| formula | symmetry | system | method | result |
|---|---|---|---|---|
| AgCu2AuSn2 | I4mm, No. 107 | applied [110]–[001] shear of +1.8% | r²SCAN | mean distance to the closest neighbouring atom 2.694 angstrom; shortest Ag–neighbor distance in the first coordination shell 2.650 angstrom |
| Ga2NP | P3m1, No. 156 | constrained to the Ga2NAs lattice | r²SCAN | mean distance to the closest neighbouring atom 2.120 angstrom; average distance from the P site to its 4 nearest neighbors 2.323 angstrom |